First-principles data

Formula; Space group; Functional; Remark; Formation energy referenced to the P-43m phases of Ba3GeO5 and Ba3GeS5 [meV per atom]
Ba3GeS3O2; Cmm2; r2SCAN+D3(BJ); doubtful: it includes the strain energy of another functional's geometry; 3.937